* tetragonal zinc silicon diphosphide in P-4m2, No. 115, (210) surface: DFT (r2SCAN) surface energy per unit area 1.00 J/m²
* RbHoBr4 in C2/c, (010) surface: r2SCAN+rVV10 surface energy per unit area 0.16 J/m²
* tetragonal Cu2BeSnTe4 in I-42m, No. 121, (001) surface: r2SCAN+rVV10 surface energy per unit area 0.52 J/m²
* tetragonal NaInTe2 in I4/mcm, No. 140, (100) surface: DFT (r2SCAN) surface energy per unit area 0.15 J/m²
* monoclinic AgMg2InS4 in Cm, No. 8, (11-1) surface: DFT (r2SCAN) surface energy per unit area 0.51 J/m²
* monoclinic Fe8Si in C2/m, No. 12, (201) surface: DFT (r2SCAN) surface energy per unit area 2.48 J/m²
* triclinic BGGSe in P1, No. 1, (1-10) surface: DFT (r2SCAN) surface energy per unit area 0.40 J/m²
* orthorhombic Na3Ag4Sb4 in Immm, No. 71, (114) surface: r2SCAN+rVV10 surface energy per unit area 0.61 J/m²
* hexagonal Ti5CuGa3 in P6_3/mcm, No. 193, (10-11) surface: DFT (r2SCAN) surface energy per unit area 1.89 J/m²
* cubic Er3Pd8Sb4 in Fm-3m, No. 225, (331) surface: DFT (r2SCAN) surface energy per unit area 1.21 J/m²
* monoclinic Sc8C2N3 in C2/m, No. 12, (20-1) surface: DFT (r2SCAN) surface energy per unit area 1.29 J/m²
* wurtz-stannite Cu2HgSiS4, (010) surface: DFT (r2SCAN) surface energy per unit area 0.22 J/m²
* rhombohedral MnFe8 in R-3, No. 148, (3-2-12) surface: DFT (r2SCAN) surface energy per unit area 2.47 J/m²
* orthorhombic Cs2AgNbTe4 in Fddd, No. 70, (011) surface: r2SCAN+rVV10 surface energy per unit area 0.20 J/m²
* hexagonal In3Sn10Bi3 in P-62m, No. 189, (0001) surface: r2SCAN+rVV10 surface energy per unit area 0.36 J/m²
* hexagonal Bi3(TeO6)(BO3) in P6_3, No. 173, (0001) surface: DFT (r2SCAN) (remark: may be polar) surface energy per unit area 0.80 J/m²
* In2SnSe in I-42d, (111) surface: r2SCAN+rVV10 surface energy per unit area 0.58 J/m²
* rhombohedral Mn3Co4Ge in R-3m, No. 166, (01-18) surface: DFT (r2SCAN) surface energy per unit area 2.24 J/m²
* monoclinic ordered Ta0.5Nb0.5O2 in P2_1, No. 4, (010) surface: DFT (r2SCAN) surface energy per unit area 1.35 J/m²
* rhombohedral ZnGa10O16 in R3m, No. 160, (11-20) surface: DFT (r2SCAN) surface energy per unit area 1.42 J/m²
* tetragonal Zr5AlSn2 in I4/mcm, No. 140, (301) surface: DFT (PBEsol) surface energy per unit area 1.86 J/m²
* Na7Cd5 in C2/m, (201) surface: r2SCAN+rVV10 surface energy per unit area 0.37 J/m²
* tetragonal CuCdAuSiSe4 in I-4, No. 82, (001) surface: DFT (r2SCAN) surface energy per unit area 0.12 J/m²
* orthorhombic potassium tetraselenotungstate in Pnma, No. 62, (102) surface: r2SCAN+rVV10 surface energy per unit area 0.25 J/m²